DFT results

Within HSE06@PBE, tetragonal CsInClBr [No. 99] is found to have a calculated energy gap of 3.39 eV.
trigonal SnPt2Se6 [No. 164] (+1% uniaxial deformation along [0001]) was studied in r2SCAN meta-GGA, where its calculated energy gap equals 0.00 eV.
monoclinic ordered Hf0.25Zr0.25Ti0.5S2 [No. 6] was studied in DFT (PBEsol), where its calculated energy gap equals 0.41 eV.
Within WC, TaNbCo6 [P-6m2] (+1.5% uniaxial strain along [11-20]) is found to have a calculated energy gap of 0.00 eV.